{"compound": "tetragonal RbBaZrNbO6", "space_group": "P4/nmm, tetragonal", "method": "DD-RSH-CAM with spin-orbit coupling", "computed excess of the least direct gap over the band gap by DD-RSH-CAM [eV]": 0.00}
{"compound": "ZnGa3ON3", "space_group": "P1", "method": "DD-RSH-CAM with spin-orbit coupling", "computed excess of the least direct gap over the band gap by DD-RSH-CAM [eV]": 0.00}
{"compound": "tetragonal ordered Mg0.2Cd0.8Te", "space_group": "I-4m2, tetragonal", "method": "DD-RSH-CAM with spin-orbit coupling", "computed excess of the least direct gap over the band gap by DD-RSH-CAM [eV]": 0.00}
{"compound": "trigonal LiSrCdAsS", "space_group": "P-3m1, trigonal", "method": "DD-RSH-CAM with spin-orbit coupling", "computed excess of the least direct gap over the band gap by DD-RSH-CAM [eV]": 0.00}
{"compound": "monoclinic ZnInAlSnN4", "space_group": "Pc, monoclinic", "method": "DD-RSH-CAM with spin-orbit coupling", "computed excess of the least direct gap over the band gap by DD-RSH-CAM [eV]": 0.00}
{"compound": "monoclinic HfSn3O8", "space_group": "P2, monoclinic", "method": "DD-RSH-CAM with spin-orbit coupling", "computed excess of the least direct gap over the band gap by DD-RSH-CAM [eV]": 0.04}
{"compound": "tetragonal HgCdSi2As4", "space_group": "I-4, tetragonal", "method": "DD-RSH-CAM with spin-orbit coupling", "computed excess of the least direct gap over the band gap by DD-RSH-CAM [eV]": 0.00}
{"compound": "LiSrGaN2", "space_group": "P-1", "method": "DD-RSH-CAM with spin-orbit coupling", "computed excess of the least direct gap over the band gap by DD-RSH-CAM [eV]": 0.00}
{"compound": "defect chalcopyrite ZnIn2Te4", "method": "DD-RSH-CAM with spin-orbit coupling", "computed excess of the least direct gap over the band gap by DD-RSH-CAM [eV]": 0.00}
{"compound": "rhombohedral CaMgS2", "space_group": "R-3m, rhombohedral", "method": "DD-RSH-CAM", "computed excess of the least direct gap over the band gap by DD-RSH-CAM [eV]": 0.88}
{"compound": "tetragonal Na2InAlSe4", "space_group": "I-42m, tetragonal", "method": "DD-RSH-CAM with spin-orbit coupling", "computed excess of the least direct gap over the band gap by DD-RSH-CAM [eV]": 0.13}
{"compound": "GaAlSb2", "space_group": "I-42d", "method": "DD-RSH-CAM with spin-orbit coupling", "computed excess of the least direct gap over the band gap by DD-RSH-CAM [eV]": 0.16}